First-principles data

symmetric Σ5 [001] tilt grain boundary on the (210) plane of CsCl-type NiAl containing Co in place of Al, 1.36 solute atoms per nm² / DFT-PBEsol (remark: not checked against measurements) / segregation energy at the most favourable site relative to the corresponding bulk NiAl site, negative if bound -0.35 eV